First-principles data

Calculations on the (101) surface plane of Fe-Pt-Pd-Ni compound Fe<sub>2</sub>PtPdNi<sub>2</sub> (P4/mmm) (7.7 Å film) with HSE06 yield a density of states within about 0.2 eV of the Fermi energy of 0.367 states/eV per atom, a spin polarization near E<sub>F</sub> of -30.44 % and a largest local spin magnetic moment μ<sub>spin</sub> of 3.511 μ_B.
With TM, we obtain for the (001) surface plane of vanadium nickel germanide (VNiGe) (P2<sub>1</sub>/m) (20.1 Å film) a density of states within about 0.2 eV of the Fermi energy of 0.695 states/eV per atom.